1. a single Ir adatom at an A step (with a square microfacet) of Ir(111): transition-state theory on RPBE with r2SCAN+rVV10's prefactor (remark: the same calculation in r2SCAN+rVV10 missed its lab check on barriers) hopping rate per path for step descent at 25 °C 170000 s⁻¹, hopping rate per path for step descent at 100 °C 4.5e+06 s⁻¹, hopping rate per path for step descent at 250 °C 1.9e+08 s⁻¹, hopping rate per path for step descent at 400 °C 1.5e+09 s⁻¹
2. Mg adatom at a close-packed Mo(110) step: transition-state theory on PBEsol with r2SCAN+rVV10's prefactor (remark: the same calculation in r2SCAN+rVV10 missed its lab check on barriers) hopping rate per path for step descent at 25 °C 300 s⁻¹, hopping rate per path for step descent at 100 °C 33000 s⁻¹, hopping rate per path for step descent at 250 °C 7e+06 s⁻¹, hopping rate per path for step descent at 400 °C 1.4e+08 s⁻¹
3. a single Rh adatom at an A step (with a square microfacet), with Ag in every second site of its edge, of Rh(111): transition-state theory on RPBE with PBEsol's prefactor (remark: the same calculation in r2SCAN+rVV10 missed its lab check on barriers; the adatom is metastable, as it's lower once it enters or rearranges the surface; the added element's arrangement is assumed) hopping rate per path for step descent at 25 °C 2.9e-07 s⁻¹, hopping rate per path for step descent at 100 °C 0.0018 s⁻¹, hopping rate per path for step descent at 250 °C 39 s⁻¹, hopping rate per path for step descent at 400 °C 9900 s⁻¹
4. single Ru adatom at an A step (with a square microfacet) of Co(0001): transition-state theory on RPBE (remark: the same calculation in r2SCAN+rVV10 missed its lab check on barriers) hopping rate per path for step descent at 25 °C 0.57 s⁻¹, hopping rate per path for step descent at 100 °C 190 s⁻¹, hopping rate per path for step descent at 250 °C 140000 s⁻¹, hopping rate per path for step descent at 400 °C 5.3e+06 s⁻¹
5. Ru/Ru(0001), single adatom at a B-type step: transition-state theory on PBEsol (remark: the same calculation in r2SCAN+rVV10 missed its lab check on barriers; functionals disagree on its spin) hopping rate per path for step descent at 25 °C 23 s⁻¹, hopping rate per path for step descent at 100 °C 3900 s⁻¹, hopping rate per path for step descent at 250 °C 1.3e+06 s⁻¹, hopping rate per path for step descent at 400 °C 3.4e+07 s⁻¹
6. Mn adatom at a close-packed Cu(100) step: transition-state theory on r2SCAN+rVV10 (remark: this method missed its lab check on barriers) hopping rate per path for step descent at 25 °C 5.0 s⁻¹, hopping rate per path for step descent at 100 °C 1200 s⁻¹, hopping rate per path for step descent at 250 °C 660000 s⁻¹, hopping rate per path for step descent at 400 °C 2.1e+07 s⁻¹
7. Al/Al(111), single adatom at a B-type step with alternating Al and Si edge atoms: transition-state theory on RPBE with r2SCAN+rVV10's prefactor (remark: the same calculation in r2SCAN+rVV10 missed its lab check on barriers; a lower route may have been missed; the added element's arrangement is assumed; only a scale, as the barrier is under 3 kT) hopping rate per path for step descent at 25 °C 1.4e+12 s⁻¹, hopping rate per path for step descent at 100 °C 1.6e+12 s⁻¹, hopping rate per path for step descent at 250 °C 1.9e+12 s⁻¹, hopping rate per path for step descent at 400 °C 2e+12 s⁻¹